According to r²SCAN, Rh diffusing interstitially in Hf [P6₃/mmc] (remark: this method missed its lab check) has a highest transition-state energy, with the substitutional dopant as the zero of energy of 1.71 eV.